Formula; Case; Theory; Remark; Decrease in the lattice contribution to the thermal conductivity at 300 K [%]; Increase in inverse thermal conductivity at 300 K [m K/kW]
3C-carborundum; substitutional Gd on the C site (Gd_C), charge +3, Gd relaxed off the site, no free-carrier scattering, 1e20 defects/cm³; PBEsol (partly with r2SCAN force constants) + T-matrix and Boltzmann transport; "the same calculation in r2SCAN missed its lab check on dopants that give free carriers; the defect's scattering is probably a little low; may not be converged in the phonon mesh; from a small supercell, whose images affect the defect strongly"; 77; 6.9